Simulation summary

MoMn<sub>3</sub>CoN<sub>5</sub> in Pnma, No. 62
functional: r2SCAN
volume: 9.2 Å³ per atom